initially bare TiN(100), then modified (N replaced by O: 5.6 per nm²), recoil ejection of Ti from the surface, kick along the outward normal to the Ti atom, which has 3 Ti-N and 2 Ti-O bonds to the surface and lies 0.27 Å below the highest atom, 0.71 nm² cell at 0 K, one trajectory after a recoil of 7.839 eV
functional: r2SCAN molecular dynamics
magnetic moment within the Ti's atomic spheres (at 9.51 fs): 0.85 μB
magnetic moment within the Ti's atomic spheres (at 20.18 fs): 1.33 μB
magnetic moment within the Ti's atomic spheres (at 32.49 fs): 1.71 μB
magnetic moment within the Ti's atomic spheres (at 44.83 fs): 2.01 μB
magnetic moment within the Ti's atomic spheres (at 61.64 fs): 2.31 μB
magnetic moment within the Ti's atomic spheres (at 84.1 fs): 2.42 μB